{"formula": "VCrAs2", "sg": "Pmc21", "case": "(110) surface, 14.4 Å film", "xc": "GGA-PBEsol", "surface energy per unit area [J m⁻²]": 1.53}
{"formula": "CrMoCN", "sg": "P3m1", "case": "(11-20) surface, 4.2 Å film", "xc": "GGA-PBE", "remark": "doubtful", "surface energy per unit area [J m⁻²]": 2.52}
{"formula": "C1 Ge1 Si2", "sg": "R3m", "case": "(11-20) facet, 6.7 Å film", "xc": "PBE+D3(BJ)", "remark": "doubtful: it includes the strain energy of another functional's geometry", "surface energy per unit area [J m⁻²]": 0.85}
{"formula": "As1 Ga2 In1 Sb2", "sg": "P3m1", "case": "(11-20) facet, 8.8 Å film", "xc": "MACE-MPA-0 (machine-learned potential)", "surface energy per unit area [J m⁻²]": 0.36}